[DFT (PBEsol)] CaReF6 (R-3, no. 148), (11-20)-plane biaxial strain: -2%: cell parameter along the c axis = 14.22 Å, density = 4.072 g/cm3, mean nearest-neighbour distance = 1.987 Å, shortest Re–neighbor distance in the first coordination shell = 1.952 Å, longest Re–neighbour distance in the first coordination sphere = 1.953 Å, strain along the (11-20) plane normal = -0.203 %
[DFT (r2SCAN)] TiAg2In (P4mm, no. 99): resistivity ρ at 300 K = 22 μΩ·cm